Simulation summary

1. rhombohedral NaLa₇Zr₆N₁₄ (21̄1̄3) surface [R3̄, rhombohedral]: r2SCAN surface energy 1.04 J/m²
2. cubic Sr₃Al₂F₁₂ (100) surface [Ia3̄d, cubic]: r2SCAN surface energy 0.45 J/m²